Computed values

Formula; Space group; System; Theory; Remark; Result
rhombohedral AuCuF6; R-3; -; DFT (LDA); doubtful: it relaxed to a cell whose proportions differ from the given one's by over 8%; "elastic stiffness constant C44 34.56 GPa; isotropic Poisson ratio (VRH) 0.305; polycrystalline longitudinal sound velocity 3.377 km s⁻¹; transverse sound velocity vt of the polycrystalline aggregate 1.789 km s⁻¹; Debye temperature from elastic wave velocities 262.1 K"
KNaHOCl; Pm; -; DFT-r2SCAN; doubtful; direction-averaged hole mass mh (harmonic mean) 3.572 m_0
trigonal Hg3Mg2S8Zn3; P3m1; -; PET-OMAD-S+D3(BJ) (machine-learned potential); -; "elastic stiffness constant C44 15.09 GPa; isotropic Poisson ratio (VRH) 0.374; polycrystalline longitudinal sound velocity 4.167 km s⁻¹; transverse sound velocity vt of the polycrystalline aggregate 1.866 km s⁻¹; Debye temperature from elastic wave velocities 225.2 K"
tetragonal Pt5SiSn; P4/mmm; -; DFT (LDA); -; ΔEf -0.56 eV per atom
triclinic BrLuMoO4; P-1; uniaxial [001] strain of +1.6%; DFT-HSE06; -; calculated bandgap 3.27 eV
InAl2NAs2; I-4m2; -; DFT-PBEsol; -; minimum optical phonon frequency ω_min at the Γ point (imaginary modes negative) 53.48 1/cm
rhombohedral Ag2Cl6NaY; R-3; -; TM; -; ΔEf -1.53 eV per atom
tetragonal AlIn2MgSr; I-4m2; -; PET-OMAD-S (machine-learned potential); -; "elastic stiffness constant C44 27.91 GPa; isotropic Poisson ratio (VRH) 0.259; polycrystalline longitudinal sound velocity 3.915 km s⁻¹; transverse sound velocity vt of the polycrystalline aggregate 2.232 km s⁻¹; Debye temperature from elastic wave velocities 250.3 K"
monoclinic CdMg2Te4Zn; Pm; -; B1WC; -; calculated bandgap 2.37 eV
Li2SnO3; Cmmm; +2.4% uniaxial strain along [100]; PET-OMat-S (machine-learned potential); without LO-TO splitting; highest-frequency Γ mode without LO–TO splitting 599 1/cm
BaCaNi; P21/m; -2% uniaxial strain along [100]; DFT-PBEsol; -; atomic volume 32.7 Å^3/atom
Cu2Sn2As3Sb; C2; -; DFT-PBEsol; -; density of electronic states g(E) within roughly 0.2 eV on either side of the Fermi level 0.448 states/eV per atom